Calculated properties

Calculations on monoclinic KSrBiTeO₆ [No. 7] with r²SCAN yield an E_f of -1.8 eV per atom. Calculations on rhombohedral C₃F [No. 166] with rev-vdW-DF2 yield an E_f of -0.4 eV per atom. With r2SCAN+rVV10, we obtain for Li3ScTiV3Co5Ge5 [Cm] an E_f of -0.4 eV per atom. Calculations on orthorhombic SrAl₃ [No. 63] with r²SCAN yield an E_f of -0.3 eV per atom.